rev-vdW-DF2 predicts that SiHCl₃* → SiCl₃* + H* on Cl-precovered, Si-terminated NbSi₂(101̄2) (9.1 Cl/nm²) (surface cell area 1.53 nm²) (remark: this method missed its lab check on clean surfaces' barriers; the layer has a lower arrangement that the search missed; the surface itself rearranges; counts from the reactant's rearranged layer; the top may be too high, as its layer is in a higher form than the reactant's; the search may have missed a lower arrangement of the layer; may include a further rebuilding of the surface; the clean surface's value is doubtful) has an energy of the transition state less that on the clean surface, both relative to the gas of 1.65 eV.
optB88-vdW//rev-vdW-DF2 gives the step (CH₃)₂NNH₂* → N(CH₃)₂* + NH₂* on the (110) surface of molybdenum precovered with 2.3 (EtCp) per nm² (surface cell area 1.75 nm²) (remark: the same calculation in rev-vdW-DF2 missed its lab check on clean surfaces' barriers; the clean surface's cell may differ in width) an energy of the transition state less that on the clean surface, both relative to the gas of 0.90 eV.
optB88-vdW//rev-vdW-DF2 gives the reaction H2O* → OH* + H* on Ir(111) precovered with 1.9 (EtCp) per nm² (1.61 nm² cell) (remark: the same calculation in rev-vdW-DF2 missed its lab check on clean surfaces' barriers; it binds differently on the clean surface; the clean surface's cell may differ in width) an energy of the transition state less that on the clean surface, both relative to the gas of -0.06 eV.
rev-vdW-DF2 predicts that CH₃CH(CH₃)OH* → CH₃CH(CH₂)OH* + H* on Rh(111) precovered with 3.0 CH₂CHCH₂/nm² (surface cell area 1.01 nm²) (remark: this method missed its lab check on clean surfaces' barriers; it binds differently on the clean surface) has an energy of the transition state less that on the clean surface, both relative to the gas of 0.34 eV.
RPBE//rev-vdW-DF2 predicts that the reaction Ti(N(CH3)2)2Cl2* → Ti(CH3NCH2)(N(CH3)2)Cl2* + H* on Al-terminated γ-TiAl(110) precovered with 5.8 C2H5 per nm² (surface cell area 1.37 nm²) (remark: the surface itself rearranges; may include a further rebuilding of the surface; it binds differently on the clean surface) has an energy of the transition state less that on the clean surface, both relative to the gas of 1.96 eV.
r2SCAN+rVV10//rev-vdW-DF2 predicts that the splitting of surface-bound TiI₄ into surface-bound TiI₃ and one iodine adatom on the Si termination of C54-TiSi₂(111) precovered with N(CH₃)₂ at an areal density of 3.7 nm⁻² (surface cell area 1.36 nm²) (remark: the same calculation in rev-vdW-DF2 missed its lab check on clean surfaces' barriers; the surface itself rearranges; the layer rearranges into a higher form than its reference, and a lower one may exist; it binds differently on the clean surface; the clean surface's value is doubtful) has an energy of the transition state less that on the clean surface, both relative to the gas of 1.96 eV.
RPBE//rev-vdW-DF2 predicts that the reaction N₂H₄* → NH₂NH* + H* on Ru(101̄5) precovered with 0.6 p-cymene per nm² (1.69 nm² cell, cymene: p-cymene) (remark: the search may have missed a lower arrangement of the layer; the clean surface's cell may differ in width) has an energy of the transition state less that on the clean surface, both relative to the gas of 0.17 eV.
RPBE//rev-vdW-DF2 predicts that HCN* dissociation to CN* + H* over Si-precovered, Si-terminated Mo₃Si(110) (17.7 adatoms/nm²) (surface cell area 1.35 nm²) (remark: the surface itself rearranges; the search may have missed a lower arrangement of the layer; the clean surface was searched harder than the layer; the saddle is mainly another motion than the bond's breaking) has an energy of the transition state less that on the clean surface, both relative to the gas of 0.40 eV.